InGaZnO4 (space group R3m), +3% biaxial strain in the (11-20) plane, other dimensions held; PBEsol (remark: doubtful: two programs disagree under PBEsol); strain energy: 22.51 meV/atom